With r2SCAN+rVV10, we obtain for the reaction Ga-N-H* + Ti(NMe2)4 → Ga-N-Ti(NMe2)3* + HNMe2 (next cycle's ligand exchange; following N-H* + GaMe3 → N-GaMe2* + CH4 and then N-GaMe2* + NH3 → N-GaMe(NH2)* + CH4 and then N-GaMe(NH2)* + NH3 → N-Ga(NH2)2* + CH4; the grafted Ga is bonded to one N and one NH2 of the surface) on (0001)-oriented beta-Si3N4 with surface concentrations of 6.0 NH2/nm2 and 6.0 NH/nm2 (periodic cell with a 1.50 nm² cross section) (remark: this method missed its lab check on barriers) an activation barrier (from the adsorbed state) of 0.78 eV, a transition-state energy (relative to the separated reactants) of -0.16 eV, a reverse barrier (from the adsorbed products) of 0.51 eV and an overall barrier (largest rise from any state to a later one, desorption included) of 0.78 eV.

Calculations on the reaction O-Mg(C5H5)* + H2 → O-MgH* + CpH (co-reactant's ligand exchange; following O-H* + MgCp2 → O-Mg(C5H5)* + CpH; the grafted Mg is bonded to one O and one OH of the surface) on SiO2(101) (α-cristobalite, 4.9 single silanols/nm²) (periodic cell with a 1.63 nm² cross section) with HSE06-D3(BJ)//r2SCAN+rVV10 (remark: r2SCAN+rVV10 missed its lab check on barriers) yield an activation barrier (from the adsorbed state) of 1.15 eV, a transition-state energy (relative to the separated reactants) of 1.08 eV, a reverse barrier (from the adsorbed products) of 0.48 eV and an overall barrier (largest rise from any state to a later one, desorption included) of 1.34 eV.